Calculated properties

[DFT-LDA] willemite-II Si3N4 in I-43d, neutral N vacancy, 28-atom cell: net μ_spin per cell = 0.999 μ_B, largest single-site spin moment (m_max) = 0.199 μ_B
[HSEsol] BiSb3Te6, Cl(Te) (site 2 of 6) in a sheet, 1 out of 12 (remark: doubtful): net μ_spin per cell = 0.000 μ_B, largest single-site spin moment (m_max) = 0.000 μ_B
[AM05] ZrSnS4 in P3m1, Sb substituting for S (site 4 of 4), 1 in 16 (remark: doubtful: the moment doesn't fit the electron count, so bands are partly filled on this k-mesh): net μ_spin per cell = 0.592 μ_B, largest single-site spin moment (m_max) = 0.138 μ_B
[DFT (PBE)] NaCl-type GaN, N(i)⁰, cell size N_atoms = 32 (remark: doubtful: the moment doesn't fit the electron count, so bands are partly filled on this k-mesh): net μ_spin per cell = 0.894 μ_B, largest single-site spin moment (m_max) = 0.156 μ_B
[r2SCAN meta-GGA] LiMg6GaO8 in P4/mmm, Au substituting for Mg (site 2 of 3), 1 in 12: net μ_spin per cell = 1 μ_B, largest single-site spin moment (m_max) = 0.511 μ_B
[r2SCAN meta-GGA] ordered Cd0.125Zn0.875S in P3m1, No. 156, Li(Cd), 1 out of 4 (remark: doubtful: the moment doesn't fit the electron count, so bands are partly filled on this k-mesh): net μ_spin per cell = 0.555 μ_B, largest single-site spin moment (m_max) = 0.074 μ_B
[DFT (PBE)] MgO in Fm-3m, No. 225, F(O), 1 out of 16 (remark: doubtful): net μ_spin per cell = 0.000 μ_B, largest single-site spin moment (m_max) = 0.000 μ_B
[DFT (PBEsol)] Cd3MnTe4 in Pmm2, No. 25, Sb(Te) (next to 3 Cd and 1 Mn), 1 out of 16: net μ_spin per cell = 0.998 μ_B, largest single-site spin moment (m_max) = 4.093 μ_B